With r2SCAN+rVV10, we obtain for orthorhombic intermetallic RuIn$_2$ (space group Fddd) a mass per unit volume of 10.14 g/cm3, a decomposition energy ΔE$_d$ (compound minus competing phases) of 157 meV/atom, a cohesive energy of 4.04 eV atom⁻¹ and a DOS at the Fermi level of 0.05 per eV per atom.
With r2SCAN meta-GGA, we obtain for triclinic NO$_3$PSi (space group P1) a mass per unit volume of 2.48 g/cm3, a decomposition energy ΔE$_d$ (compound minus competing phases) of 55 meV/atom and a cohesive energy of 5.64 eV atom⁻¹.
Calculations on Si2C (space group P21) with r2SCAN meta-GGA yield a mass per unit volume of 2.85 g/cm3, a cohesive energy of 5.26 eV atom⁻¹ and a DOS at the Fermi level of 0.07 per eV per atom.
With r2SCAN+rVV10, we obtain for SnH2F2 (space group Im-3m) a mass per unit volume of 2.58 g/cm3, a decomposition energy ΔE$_d$ (compound minus competing phases) of 196 meV/atom and a cohesive energy of 3.24 eV atom⁻¹.
With r2SCAN+rVV10, we obtain for cubic intermetallic LiPtIn$_2$ (space group Fm$\bar{3}$m) a mass per unit volume of 10.38 g/cm3, a decomposition energy ΔE$_d$ (compound minus competing phases) of 13 meV/atom, a cohesive energy of 3.85 eV atom⁻¹ and a DOS at the Fermi level of 0.22 per eV per atom.
Calculations on Pd2AgHg (space group P4/mmm) with r2SCAN meta-GGA yield a mass per unit volume of 12.91 g/cm3, a decomposition energy ΔE$_d$ (compound minus competing phases) of 7 meV/atom, a cohesive energy of 3.06 eV atom⁻¹ and a DOS at the Fermi level of 0.23 per eV per atom.
With r2SCAN+rVV10, we obtain for Zn3Ge2Te5 (space group R3m) a mass per unit volume of 5.86 g/cm3, a decomposition energy ΔE$_d$ (compound minus competing phases) of 25 meV/atom and a cohesive energy of 2.87 eV atom⁻¹.
With r2SCAN+rVV10, we obtain for orthorhombic AlCNSi (space group Pmn2$_1$) a mass per unit volume of 3.25 g/cm3 and a cohesive energy of 6.21 eV atom⁻¹.
Calculations on MgIn2Te2Se2 (space group C2) with r2SCAN+rVV10 yield a mass per unit volume of 4.98 g/cm3, a decomposition energy ΔE$_d$ (compound minus competing phases) of 41 meV/atom and a cohesive energy of 3.25 eV atom⁻¹.
Calculations on monoclinic Ti$_3$V$_2$O$_{11}$ (titanium vanadium oxide) (space group C2/c) with r2SCAN+U yield a mass per unit volume of 4.23 g/cm3 and a decomposition energy ΔE$_d$ (compound minus competing phases) of 53 meV/atom.
Calculations on orthorhombic BaMn$_2$OTe$_2$ (space group Imm2) with r2SCAN+rVV10 yield a mass per unit volume of 5.21 g/cm3, a decomposition energy ΔE$_d$ (compound minus competing phases) of 18 meV/atom and a cohesive energy of 4.38 eV atom⁻¹.
Calculations on orthorhombic intermetallic Sc$_2$ZrRu$_3$ (space group Cmmm) with r2SCAN meta-GGA yield a mass per unit volume of 8.05 g/cm3, a decomposition energy ΔE$_d$ (compound minus competing phases) of 2 meV/atom and a DOS at the Fermi level of 0.51 per eV per atom.
Calculations on tetragonal Cu$_6$HgTi$_2$Se$_8$ (copper mercury titanium selenide) (space group P$\bar{4}$m2) with HSE06 hybrid DFT yield a mass per unit volume of 5.62 g/cm3 and a decomposition energy ΔE$_d$ (compound minus competing phases) of 28 meV/atom.
Calculations on orthorhombic intermetallic Li$_3$Cu (space group Pnma) with r2SCAN meta-GGA yield a mass per unit volume of 2.06 g/cm3, a decomposition energy ΔE$_d$ (compound minus competing phases) of 105 meV/atom, a cohesive energy of 2.07 eV atom⁻¹ and a DOS at the Fermi level of 0.31 per eV per atom.
With r2SCAN meta-GGA, we obtain for orthorhombic intermetallic Ir$_2$PtInSn$_2$ (space group Amm2) a mass per unit volume of 12.87 g/cm3, a decomposition energy ΔE$_d$ (compound minus competing phases) of 47 meV/atom, a cohesive energy of 5.15 eV atom⁻¹ and a DOS at the Fermi level of 0.25 per eV per atom.
With r2SCAN meta-GGA, we obtain for Cs2Al2CH2Te3 (space group P2/c) a mass per unit volume of 3.94 g/cm3, a decomposition energy ΔE$_d$ (compound minus competing phases) of 45 meV/atom and a cohesive energy of 3.49 eV atom⁻¹.
With rev-vdW-DF2, we obtain for monoclinic LiMg$_2$PSb (space group P2$_1$) a mass per unit volume of 3.20 g/cm3 and a decomposition energy ΔE$_d$ (compound minus competing phases) of 99 meV/atom.
With r2SCAN meta-GGA, we obtain for trigonal ZnAl$_2$Zr$_7$N$_{11}$ (zinc aluminum zirconium nitride) (space group P31m) a mass per unit volume of 5.89 g/cm3, a decomposition energy ΔE$_d$ (compound minus competing phases) of 48 meV/atom, a cohesive energy of 6.47 eV atom⁻¹ and a DOS at the Fermi level of 0.13 per eV per atom.
With r2SCAN+rVV10, we obtain for InSiSe3 (space group C2/m) a mass per unit volume of 5.02 g/cm3, a decomposition energy ΔE$_d$ (compound minus competing phases) of -52 meV/atom and a cohesive energy of 3.73 eV atom⁻¹.
Calculations on orthorhombic lithium disilicate (Li$_2$Si$_2$O$_5$) (space group Ccc2) with r2SCAN meta-GGA yield a mass per unit volume of 2.46 g/cm3 and a cohesive energy of 5.80 eV atom⁻¹. Experiment gives Li2Si2O5 (Ccc2) a density of 2.454 g/cm³ (orthorhombic).
With r2SCAN meta-GGA, we obtain for ScRuSb (space group P42/mmc) a mass per unit volume of 7.16 g/cm3, a decomposition energy ΔE$_d$ (compound minus competing phases) of 185 meV/atom, a cohesive energy of 4.92 eV atom⁻¹ and a DOS at the Fermi level of 0.34 per eV per atom.
With r2SCAN+rVV10, we obtain for cubic SrThAs$_2$ (strontium thorium arsenide) (space group Fd$\bar{3}$m) a mass per unit volume of 6.65 g/cm3, a decomposition energy ΔE$_d$ (compound minus competing phases) of -88 meV/atom and a cohesive energy of 5.20 eV atom⁻¹.
Calculations on triclinic lithium tellurite (Li$_2$TeO$_3$) (space group P$\bar{1}$) with r2SCAN+D4 yield a mass per unit volume of 3.94 g/cm3 and a decomposition energy ΔE$_d$ (compound minus competing phases) of -32 meV/atom.
With r2SCAN meta-GGA, we obtain for monoclinic FMo$_2$O$_3$ (space group P2$_1$) a mass per unit volume of 6.18 g/cm3, a decomposition energy ΔE$_d$ (compound minus competing phases) of 57 meV/atom and a cohesive energy of 5.55 eV atom⁻¹.
With r2SCAN meta-GGA, we obtain for NaTlGa2Te4 (space group No. 124) a mass per unit volume of 5.97 g/cm3, a decomposition energy ΔE$_d$ (compound minus competing phases) of 4 meV/atom and a cohesive energy of 2.83 eV atom⁻¹.
Calculations on cubic intermetallic TiTaRe$_2$ (space group Fm$\bar{3}$m) with r2SCAN meta-GGA yield a mass per unit volume of 16.02 g/cm3, a decomposition energy ΔE$_d$ (compound minus competing phases) of -9 meV/atom, a cohesive energy of 7.35 eV atom⁻¹ and a DOS at the Fermi level of 0.49 per eV per atom.
Calculations on Li2Ni3O5 (space group C2/m) with r2SCAN+U yield a mass per unit volume of 5.33 g/cm3, a decomposition energy ΔE$_d$ (compound minus competing phases) of 30 meV/atom and a DOS at the Fermi level of 0.19 per eV per atom.
With r2SCAN meta-GGA, we obtain for orthorhombic TiMoSi$_4$ (titanium molybdenum silicide) (space group Cccm) a mass per unit volume of 5.20 g/cm3, a cohesive energy of 5.24 eV atom⁻¹ and a DOS at the Fermi level of 0.484 per eV per atom.
Calculations on TiW2Tc (space group Pmma) with r2SCAN meta-GGA yield a mass per unit volume of 13.82 g/cm3, a decomposition energy ΔE$_d$ (compound minus competing phases) of 34 meV/atom, a cohesive energy of 6.99 eV atom⁻¹ and a DOS at the Fermi level of 0.46 per eV per atom.
With r2SCAN meta-GGA, we obtain for Ni3Zn4Ge4 (space group P-43m) a mass per unit volume of 7.22 g/cm3, a cohesive energy of 3.31 eV atom⁻¹ and a DOS at the Fermi level of 0.412 per eV per atom.
With r2SCAN meta-GGA, we obtain for monoclinic Zr$_4$S$_5$ (zirconium sulfide) (space group C2/m) a mass per unit volume of 4.94 g/cm3, a decomposition energy ΔE$_d$ (compound minus competing phases) of 87 meV/atom, a cohesive energy of 5.95 eV atom⁻¹ and a DOS at the Fermi level of 0.25 per eV per atom.
With r2SCAN meta-GGA, we obtain for orthorhombic intermetallic NaMgBi (space group Pbca) a mass per unit volume of 5.09 g/cm3, a decomposition energy ΔE$_d$ (compound minus competing phases) of 59 meV/atom and a cohesive energy of 2.16 eV atom⁻¹.